DFT results

HSE06 (relaxed in HSE06) predicts that fluorine interstitial (F_i) in low-density amorphous InGaZnO₄, density 5.53 g/cc (E_F = E_CBM, μ = ½E(F₂)) (remark: a learned potential made the glass; not checked against measurements) has a standard deviation over sites of the formation energy (charge -1) of 0.29 eV.